First-principles data

crystal & symmetry & system & method & remark & result \\
\hline
Co$_{2}$TiO$_{4}$ & Imma, no. 74 & Zr-on-Ti substitution, sublattice concentration 1/4 & PBEsol & not the ground state; doubtful: the moment doesn't fit the electron count, so bands are partly filled on this k-mesh & density of states within about 0.4 eV of the Fermi level 0.691 states/eV per atom; spin polarisation near the Fermi level -60.12 %; net spin moment of the cell 23.88 μB; largest spin moment on one atom 2.507 μB \\
Mg$_{7}$NiO$_{8}$ & P4/mmm, no. 123 & In-on-Mg substitution (site 3 of 4), sublattice concentration 1/28 & PBEsol & - & substitution energy 3.53 eV \\
MgMo4Ir5 & P4/mmm & (110) surface, 7.8 Å film & PBEsol & - & work function 4.74 eV \\
HgZn$_{5}$S$_{6}$ & P3m1, no. 156 & Cl-on-S substitution (site 5 of 6), sublattice concentration 1/24 & HSE06 & doubtful: it includes the strain energy of another functional's geometry & substitution energy 1.43 eV \\
AuCu2Sn3 & P-3m1 & (10-10) surface, 3.6 Å film & PBEsol & - & surface energy 0.74 J/m2 \\
BaCaLa(100) slab & P4/nmm, no. 129 & thickness t = 9.8 Å & PBEsol & - & density of states within about 0.2 eV of the Fermi level 1.716 states/eV per atom \\
FeGa$_{4}$Al & I4/mcm, no. 140 & - & PBEsol & - & lattice constant a 6.211 Å; lattice constant c 9.492 Å \\
HgZn4S2Te3 & Cm & - & Stillinger-Weber (force field) & - & volume 25.8 Å³/atom \\